First-principles data

According to r2SCAN, an In atom (bonded to 5 O and 1 H; to 6 O without the defect; 1.88 Å from the defect) at an O vacancy holding two H (charge +2; as one H on metal and a hydroxyl; the missing O was bonded to 1 In and 3 Zn; nearest metals Zn at 1.7 Å, Zn at 2.2 Å, Zn at 2.2 Å, In at 2.5 Å and Zn at 3.0 Å) in amorphous In-Ga-Zn oxide (In:Ga:Zn = 2:1:3) (remark: not checked against measurements; a learned potential made the glass; without the cell's charged background, about 0.2 eV higher per unit of positive charge; with the core hole its sign may differ) has an In 1s XPS binding energy shift (initial-state approximation) referenced to the mean of all In sites in the defect-free film of 0.28 eV and a defect-induced initial-state shift in the In 1s binding energy of the same atom of 0.02 eV.

According to r2SCAN, an In atom (bonded to 5 O; 3.33 Å from the defect) at interstitial H (charge -1; as H on metal; nearest metals Zn at 1.7 Å, Zn at 1.7 Å, Zn at 1.8 Å, Zn at 2.8 Å and In at 3.2 Å) in a-InZnO (In:Zn = 1:2) (remark: not checked against measurements; a learned potential made the glass; it may ionize in a larger cell; usually not the lowest form at this charge; without the cell's charged background, about 0.2 eV higher per unit of positive charge; with the core hole its sign may differ) has an In 1s XPS binding energy shift (initial-state approximation) referenced to the mean of all In sites in the defect-free film of -0.48 eV and a defect-induced initial-state shift in the In 1s binding energy of the same atom of -0.18 eV.

According to r2SCAN, an In atom (bonded to 6 O; 3.66 Å from the defect) at an O vacancy holding one H (charge +1; as H on metal; the missing O was bonded to 2 In and 1 Ga; nearest metals Ga at 1.9 Å, In at 2.2 Å, In at 2.4 Å, Ga at 3.0 Å and Ga at 3.4 Å) in a-InGaO (In:Ga = 1:2) (remark: not checked against measurements; a learned potential made the glass; without the cell's charged background, about 0.2 eV higher per unit of positive charge; with the core hole its sign may differ) has an In 1s XPS binding energy shift (initial-state approximation) referenced to the mean of all In sites in the defect-free film of 0.28 eV and a defect-induced initial-state shift in the In 1s binding energy of the same atom of -0.23 eV.

According to r2SCAN, an In atom (with a share of the trapped electrons; neighbours O at 2.08, 2.15, 2.25 and 2.36 Å; nearest metal In at 2.91 Å; 1.89 Å from the defect) at an O vacancy (charge 0; the missing O was bonded to 2 In, 1 Ga and 1 Zn; nearest metals In at 1.8 Å, In at 1.9 Å, Ga at 2.2 Å, Zn at 2.5 Å and Ga at 3.6 Å) in amorphous In-Ga-Zn oxide (In:Ga:Zn = 1:3:2) (remark: not checked against measurements; a learned potential made the glass; with the core hole its sign may differ) has an In 1s XPS binding energy shift (initial-state approximation) referenced to the mean of all In sites in the defect-free film of 0.15 eV and a defect-induced initial-state shift in the In 1s binding energy of the same atom of 0.26 eV.

At the r2SCAN level, an In atom (neighbours O at 2.10, 2.15, 2.19, 2.30, 2.36 and 2.38 Å; nearest metal Zn at 3.07 Å; 2.57 Å from the defect) at interstitial H (charge +1; as a hydroxyl; nearest metals Zn at 2.5 Å, In at 2.6 Å, In at 2.7 Å, In at 3.1 Å and Ga at 3.2 Å) in In-Ga-Zn oxide (amorphous, 5:1:6 metal atomic ratio) (remark: not checked against measurements; a learned potential made the glass; without the cell's charged background, about 0.2 eV higher per unit of positive charge; with the core hole its sign may differ) shows an In 1s XPS binding energy shift (initial-state approximation) referenced to the mean of all In sites in the defect-free film of 0.49 eV and a defect-induced initial-state shift in the In 1s binding energy of the same atom of 0.41 eV.

According to r2SCAN, an In atom (bonded to 6 O; to 5 O without the defect; 3.64 Å from the defect) at an O vacancy holding two H (charge 0; as two H on metals; the missing O was bonded to 3 In and 1 Zn; nearest metals In at 2.1 Å, In at 2.2 Å, Zn at 2.3 Å, In at 3.1 Å and In at 3.2 Å) in In-Ga-Zn oxide (amorphous, 10:1:1 metal atomic ratio) (remark: not checked against measurements; a learned potential made the glass; with the core hole its sign may differ) has an In 1s XPS binding energy shift (initial-state approximation) referenced to the mean of all In sites in the defect-free film of 0.14 eV and a defect-induced initial-state shift in the In 1s binding energy of the same atom of 0.23 eV.

At the r2SCAN level, an In atom (bonded to 4 O; to 5 O without the defect; 2.38 Å from the defect) at an O vacancy holding one H (charge -1; as H on metal; the missing O was bonded to 3 In and 1 Zn; nearest metals In at 1.9 Å, In at 2.2 Å, In at 2.2 Å, In at 2.4 Å and Zn at 2.9 Å) in In-Ga-Zn oxide (amorphous, 4:2:3 metal atomic ratio) (remark: not checked against measurements; a learned potential made the glass; it may ionize in a larger cell; metals trap two of the electrons, and in HSE06 such forms are almost never as stable as charge +1; without the cell's charged background, about 0.2 eV higher per unit of positive charge; with the core hole its sign may differ) shows an In 1s XPS binding energy shift (initial-state approximation) referenced to the mean of all In sites in the defect-free film of 0.10 eV and a defect-induced initial-state shift in the In 1s binding energy of the same atom of 0.32 eV.

At the r2SCAN level, an In atom (bonded to 6 O; 3.58 Å from the defect) at interstitial H (charge -1; as H on metal; nearest metals Zn at 1.5 Å, Ga at 2.1 Å, In at 2.6 Å, In at 3.2 Å and Ga at 3.5 Å) in In-Ga-Zn oxide (amorphous, 2:1:1 metal atomic ratio) (remark: not checked against measurements; a learned potential made the glass; usually not the lowest form at this charge; without the cell's charged background, about 0.2 eV higher per unit of positive charge; with the core hole its sign may differ) shows an In 1s XPS binding energy shift (initial-state approximation) referenced to the mean of all In sites in the defect-free film of -0.17 eV and a defect-induced initial-state shift in the In 1s binding energy of the same atom of 0.10 eV.

At the r2SCAN level, an In atom (bonded to 5 O; 3.41 Å from the defect) at interstitial H (charge -1; as H on metal; nearest metals Zn at 1.7 Å, In at 1.9 Å, In at 3.4 Å, Zn at 3.5 Å and Ga at 3.5 Å) in low-density amorphous InGaZnO4 (4.75 g/cm³) (remark: not checked against measurements; a learned potential made the glass; usually not the lowest form at this charge; includes a lasting rearrangement of the glass; without the cell's charged background, about 0.2 eV higher per unit of positive charge; with the core hole its sign may differ) shows an In 1s XPS binding energy shift (initial-state approximation) referenced to the mean of all In sites in the defect-free film of -0.35 eV and a defect-induced initial-state shift in the In 1s binding energy of the same atom of 0.10 eV.

According to r2SCAN, an In atom (bonded to 5 O; 3.40 Å from the defect) at an O vacancy holding one H (charge +1; as H on metal; the missing O was bonded to 2 In and 2 Zn; nearest metals Zn at 2.0 Å, In at 2.1 Å, In at 2.4 Å, Zn at 2.6 Å and Zn at 3.1 Å) in In-Ga-Zn oxide (amorphous, 3:1:1 metal atomic ratio) (remark: not checked against measurements; a learned potential made the glass; without the cell's charged background, about 0.2 eV higher per unit of positive charge; with the core hole its sign may differ) has an In 1s XPS binding energy shift (initial-state approximation) referenced to the mean of all In sites in the defect-free film of 0.00 eV and a defect-induced initial-state shift in the In 1s binding energy of the same atom of 0.03 eV.

According to r2SCAN, an In atom (bonded to 6 O; 2.57 Å from the defect) at interstitial H (charge -1; as a hydroxyl; nearest metals Ga at 2.4 Å, In at 2.6 Å, In at 2.6 Å, Ga at 2.8 Å and In at 2.9 Å) in amorphous In-Ga oxide (In:Ga = 2:1) (remark: not checked against measurements; a learned potential made the glass; metals trap two of the electrons, and in HSE06 such forms are almost never as stable as charge +1; without the cell's charged background, about 0.2 eV higher per unit of positive charge; with the core hole its sign may differ) has an In 1s XPS binding energy shift (initial-state approximation) referenced to the mean of all In sites in the defect-free film of -0.42 eV and a defect-induced initial-state shift in the In 1s binding energy of the same atom of -0.27 eV.

According to r2SCAN, an In atom (bonded to 5 O; 3.46 Å from the defect) at interstitial H (charge -1; as a hydroxyl; nearest metals Zn at 2.5 Å, Zn at 2.5 Å, Zn at 2.5 Å, Zn at 2.6 Å and Zn at 3.1 Å) in amorphous In-Ga-Zn oxide (In:Ga:Zn = 1:1:4) (remark: not checked against measurements; a learned potential made the glass; metals trap two of the electrons, and in HSE06 such forms are almost never as stable as charge +1; without the cell's charged background, about 0.2 eV higher per unit of positive charge; with the core hole its sign may differ) has an In 1s XPS binding energy shift (initial-state approximation) referenced to the mean of all In sites in the defect-free film of -0.06 eV and a defect-induced initial-state shift in the In 1s binding energy of the same atom of -0.05 eV.

At the r2SCAN level, an In atom (bonded to 5 O; 3.99 Å from the defect) at interstitial H (charge -1; as a hydroxyl; nearest metals In at 2.6 Å, Ga at 2.6 Å, In at 2.6 Å, Ga at 2.9 Å and Ga at 3.3 Å) in In-Ga-Zn oxide (amorphous, 1:2:1 metal atomic ratio) (remark: not checked against measurements; a learned potential made the glass; metals trap two of the electrons, and in HSE06 such forms are almost never as stable as charge +1; includes a lasting rearrangement of the glass; without the cell's charged background, about 0.2 eV higher per unit of positive charge; with the core hole its sign may differ) shows an In 1s XPS binding energy shift (initial-state approximation) referenced to the mean of all In sites in the defect-free film of -0.12 eV and a defect-induced initial-state shift in the In 1s binding energy of the same atom of 0.06 eV.

According to r2SCAN, an In atom (with a share of the trapped electrons; neighbours O at 2.05, 2.24, 2.27 and 2.31 Å; nearest metal In at 3.12 Å; 1.84 Å from the defect) at an O vacancy (charge 0; the missing O was bonded to 3 In and 1 Zn; nearest metals In at 1.8 Å, Zn at 2.4 Å, In at 2.6 Å, In at 2.7 Å and In at 3.0 Å) in a-InZnO (In:Zn = 5:1) (remark: not checked against measurements; a learned potential made the glass; it may ionize in a larger cell; with the core hole its sign may differ) has an In 1s XPS binding energy shift (initial-state approximation) referenced to the mean of all In sites in the defect-free film of 0.50 eV and a defect-induced initial-state shift in the In 1s binding energy of the same atom of 0.25 eV.

According to r2SCAN, an In atom (bonded to 6 O; 3.31 Å from the defect) at an O vacancy holding two H (charge 0; as two H on metals; the missing O was bonded to 2 In, 1 Ga and 1 Zn; nearest metals Zn at 1.9 Å, In at 2.2 Å, Ga at 2.3 Å, In at 2.6 Å and Zn at 3.1 Å) in In-Ga-Zn oxide (amorphous, 2:1:2 metal atomic ratio) (remark: not checked against measurements; a learned potential made the glass; includes a lasting rearrangement of the glass; with the core hole its sign may differ) has an In 1s XPS binding energy shift (initial-state approximation) referenced to the mean of all In sites in the defect-free film of -0.09 eV and a defect-induced initial-state shift in the In 1s binding energy of the same atom of 0.12 eV.

According to r2SCAN, an In atom (bonded to 6 O; 3.47 Å from the defect) at an O vacancy holding one H (charge +1; as H on metal; the missing O was bonded to 2 In, 1 Ga and 1 Zn; nearest metals Ga at 1.8 Å, In at 2.1 Å, Zn at 2.5 Å, In at 2.5 Å and In at 3.6 Å) in In-Ga-Zn oxide (amorphous, 2:3:1 metal atomic ratio) (remark: not checked against measurements; a learned potential made the glass; without the cell's charged background, about 0.2 eV higher per unit of positive charge; with the core hole its sign may differ) has an In 1s XPS binding energy shift (initial-state approximation) referenced to the mean of all In sites in the defect-free film of -0.34 eV and a defect-induced initial-state shift in the In 1s binding energy of the same atom of 0.05 eV.

According to r2SCAN, an In atom (bonded to 5 O; 2.70 Å from the defect) at interstitial H (charge -1; as H on metal; nearest metals Ga at 1.6 Å, Ga at 2.5 Å, In at 2.7 Å, Ga at 2.9 Å and Ga at 3.4 Å) in In-Ga-Zn oxide (amorphous, 1:4:1 metal atomic ratio) (remark: not checked against measurements; a learned potential made the glass; usually not the lowest form at this charge; without the cell's charged background, about 0.2 eV higher per unit of positive charge; with the core hole its sign may differ) has an In 1s XPS binding energy shift (initial-state approximation) referenced to the mean of all In sites in the defect-free film of -0.09 eV and a defect-induced initial-state shift in the In 1s binding energy of the same atom of 0.22 eV.

At the r2SCAN level, an In atom (bonded to 5 O; 2.78 Å from the defect) at interstitial H (charge -1; as a hydroxyl; nearest metals Zn at 2.6 Å, In at 2.7 Å, In at 2.8 Å, In at 3.0 Å and Ga at 3.2 Å) in In-Ga-Zn oxide (amorphous, 2:2:1 metal atomic ratio) (remark: not checked against measurements; a learned potential made the glass; metals trap two of the electrons, and in HSE06 such forms are almost never as stable as charge +1; includes a lasting rearrangement of the glass; without the cell's charged background, about 0.2 eV higher per unit of positive charge; with the core hole its sign may differ) shows an In 1s XPS binding energy shift (initial-state approximation) referenced to the mean of all In sites in the defect-free film of 0.06 eV and a defect-induced initial-state shift in the In 1s binding energy of the same atom of 0.02 eV.

At the r2SCAN level, an In atom (bonded to 6 O; 2.34 Å from the defect) at an O vacancy (charge +2; the missing O was bonded to 4 In; nearest metals In at 2.1 Å, In at 2.3 Å, In at 2.3 Å, In at 2.6 Å and Zn at 3.0 Å) in a-InZnO (In:Zn = 1:1) (remark: not checked against measurements; a learned potential made the glass; without the cell's charged background, about 0.2 eV higher per unit of positive charge; with the core hole its sign may differ) shows an In 1s XPS binding energy shift (initial-state approximation) referenced to the mean of all In sites in the defect-free film of -0.11 eV and a defect-induced initial-state shift in the In 1s binding energy of the same atom of -0.15 eV.

At the r2SCAN level, an In atom (bonded to 6 O; 3.85 Å from the defect) at interstitial H (charge -1; as H on metal; nearest metals In at 1.9 Å, In at 1.9 Å, In at 2.5 Å, In at 2.8 Å and Zn at 3.3 Å) in In-Ga-Zn oxide (amorphous, 5:1:3 metal atomic ratio) (remark: not checked against measurements; a learned potential made the glass; usually not the lowest form at this charge; without the cell's charged background, about 0.2 eV higher per unit of positive charge; with the core hole its sign may differ) shows an In 1s XPS binding energy shift (initial-state approximation) referenced to the mean of all In sites in the defect-free film of 0.10 eV and a defect-induced initial-state shift in the In 1s binding energy of the same atom of -0.12 eV.

According to r2SCAN, an In atom (bonded to 5 O; 3.78 Å from the defect) at an O vacancy holding one H (charge +1; as H on metal; the missing O was bonded to 2 In and 2 Zn; nearest metals In at 2.1 Å, Zn at 2.2 Å, In at 2.5 Å, Zn at 2.7 Å and Zn at 2.7 Å) in a-InZnO (In:Zn = 1:3) (remark: not checked against measurements; a learned potential made the glass; without the cell's charged background, about 0.2 eV higher per unit of positive charge; with the core hole its sign may differ) has an In 1s XPS binding energy shift (initial-state approximation) referenced to the mean of all In sites in the defect-free film of 0.22 eV and a defect-induced initial-state shift in the In 1s binding energy of the same atom of 0.02 eV.

According to r2SCAN, an In atom (bonded to 6 O; 2.71 Å from the defect) at interstitial H (charge -1; as a hydroxyl; nearest metals Zn at 2.2 Å, In at 2.5 Å, In at 2.7 Å, Ga at 3.3 Å and Ga at 3.3 Å) in amorphous In-Ga-Zn oxide (In:Ga:Zn = 3:1:2) (remark: not checked against measurements; a learned potential made the glass; the structure isn't a minimum in HSE06; it may ionize in a larger cell; metals trap two of the electrons, and in HSE06 such forms are almost never as stable as charge +1; includes a lasting rearrangement of the glass; without the cell's charged background, about 0.2 eV higher per unit of positive charge; with the core hole its sign may differ) has an In 1s XPS binding energy shift (initial-state approximation) referenced to the mean of all In sites in the defect-free film of 0.34 eV and a defect-induced initial-state shift in the In 1s binding energy of the same atom of 0.57 eV.